Simulation summary

crystal & system & theory & remark & initial-state part of the C 1s shift (relative to C bonded to 3 H and N in gaseous ZrCp(NMe2)3) [eV] \\
\hline
(0001)-oriented β-Si$_{3}$N$_{4}$ with surface concentrations of 6.0 × 10¹⁴ NH$_{2}$/cm² and 6.0 × 10¹⁴ NH/cm² & C atom (in C7H13N2Zr; bonded to 3 H and N; one of 2 alike) of the adsorbed product of the step N-Zr(C5H5)(NMe2)2* + NH3 → N-Zr(C5H5)(NH2)(NMe2)* + HNMe2 (earlier: ZrCp(NMe2)3 binds at N-H and loses NMe2 as HNMe2), surface coverage 0.67 nm⁻² & r²SCAN ΔSCF on r²SCAN+rVV10 geometries & not checked against measurements; the product may have lower forms & -0.36 \\